Calculated properties

CuFe4NiPd2 [No. 123] by GGA-PBEsol -> near-Fermi-level density of states (DOS, window half-width ≈ 0.2 eV) 0.679 states/eV per atom, spin polarization near E_F -52.85 %, maximum local spin moment 2.734 μB, magnetocrystalline anisotropy energy (positive for an easy axis) 0.129 meV/atom, magnetocrystalline anisotropy constant K (K > 0 for an easy axis) 1.694 MJ/m³, element-resolved orbital moment for the most magnetic element 0.064 μB
Pt5W [No. 189] by SCAN -> near-Fermi-level density of states (DOS, window half-width ≈ 0.2 eV) 1.041 states/eV per atom
CoFeNiPt [No. 47], -1% biaxial strain in the (001) plane by GGA-PBEsol -> near-Fermi-level density of states (DOS, window half-width ≈ 0.2 eV) 0.742 states/eV per atom, spin polarization near E_F -34.19 %, maximum local spin moment 2.831 μB, strain energy 2.717 meV/atom, mean in-plane stress (negative in compression) -3.604 GPa
AlCZr3 [No. 221] by r²SCAN -> near-Fermi-level density of states (DOS, window half-width ≈ 0.2 eV) 0.421 states/eV per atom